anatase TiO2 (I41/amd), C migration by the vacancy mechanism, path: the lowest for long-range travel along one line, on O's site, paired with a vacancy of O, charge 0 / GGA-PBEsol (remark: not checked against measurements) / activation barrier for hopping: 1.92 eV
molybdenum monophosphide (MoP) (P$\bar{6}$m2, #187), free-standing 0.8 nm thick (0001) film, 5 atomic planes, Mo termination on each side, ordered F adsorption on the top surface at 5.5 atoms nm⁻², [11$\bar{2}$0] transport at 300 K / RPBE on rescaled r2SCAN geometries (remark: not checked against measurements; for the clean film: functionals differ widely on its moments) / ballistic conductance normalized to the clean-film value in the same crystallographic direction: 0.661
aqueous oxidation of the Si-Si bond of SiH3-SiH3 (a cluster model of silicon) by H2O2, +3 explicit H₂O, c(etchant) = 1 mol/L, stepwise oxidation, alternative to the most favorable path found / ωB97M-V/C-PCM//B3LYP-D4 (remark: this method missed its lab check) / Gibbs energy of activation at 25 °C taken as the largest increase from the reactants or any preceding minimum: 146.2 kJ mol⁻¹
amorphous In-Zn oxide (In:Zn = 1:5), O atom (bonded to 2 In and 2 Zn at 1.98 to 2.19 Å), defect-free, quenched sample 2 / HSE06 on r2SCAN geometries (remark: such values missed their lab check; a learned potential made the glass) / ¹⁷O quadrupole coupling C_Q (eQV_zz/h): -2.52 MHz
ruthenium monoaluminide (RuAl) (Pm$\bar{3}$m, #221), Li-on-Al substitution, Δμ$_i$ ≤ 0 and vacancy E$_f$ ≥ 0 as the only bounds on the rich limits, no limits from other compounds / PBEsol on r2SCAN geometries (remark: not checked against measurements) / E$_{sol}$(Li), Ru-rich, μ_Li = E$_{bulk}$(Li): 1.31 eV / E$_{sol}$(Li), Al-rich, μ_Li = E$_{bulk}$(Li): 2.56 eV
Mg-Ti co-doped wurtzite GaN with 8.33% Mg and 8.33% Ti on the cation sites, fully relaxed Ga$_{40}$Mg$_4$Ti$_4$N$_{48}$ supercell, one special quasi-random structure / r2SCAN+rVV10 / effective coordination number of Ga: 4.0 / mean bond length at Ga sites: 1.945 Å / effective coordination number of Mg: 4.0 / mean bond length at Mg sites: 2.045 Å / effective coordination number of Ti: 4.0 / mean bond length at Ti sites: 1.928 Å
baddeleyite-type hafnium(IV) oxide, Mn-on-Hf substitution, spin-polarized, total moment 4 μB at charge state +1 and 3 μB at charge state 0 / HISS (remark: the spin is unsure; the host itself traps this carrier about as well; this method missed its lab check) / trap level E$_t$ − E$_v$ (0/+1): 1.01 eV / trap depth E$_c$ − E$_t$ (0/+1): 5.57 eV
CHF3 adsorbed on fluorinated wurtzite ZnO(10-10), with 11.9 F per nm², coverage 0.75 per nm², intact / HSE06-D3//r2SCAN+rVV10 (remark: not checked against measurements; the surface is metastable, as it has a lower form) / energy of adsorption, negative when adsorption is favorable: -0.26 eV
gaseous GaCl2(OMe), name: dichloro(methoxo)gallium / ωB97M-V without VV10//ωB97X-D3(BJ) (remark: not checked against measurements) / mean static electronic polarizability ⟨α⟩: 10.6 Å3
H$_3$PO$_4$-assisted hydrolysis of the Si–N bond in the silicon nitride cluster model Si(NH$_2$)$_2$(OH)-NHSiH$_3$ in aqueous solution, microsolvated by 3 extra waters, 1 mol/L etchant, associative route / r2SCAN-D4/SMD//B3LYP-D4 (remark: this method missed its lab check) / Gibbs energy of the eighth transition state relative to the separated reactants (Si-N breaks, 25 °C): -26.9 kJ/mol / free energy of the product complex with respect to the isolated reactants at 25 °C: -57.8 kJ mol⁻¹
substitutional Se on the S site in freestanding 1T-HfS$_2$ monolayer / HSE / most stable charge state for E$_F$ at midgap: 0.00 e / lone stable charge state: 0.00 e
beta-Ga2O3 (C2/m), Cu on Ga's site, charge 0, spin 1, on the Ga site with 6 O at a mean 2.00 Å, about Cs symmetry, nucleus: Cu with 6 O at 1.94 to 2.05 Å, part of the defect and with the most spin / PBEsol on HSE06 geometries (remark: not checked against measurements) / copper-63 quadrupolar coupling constant: 6.35 MHz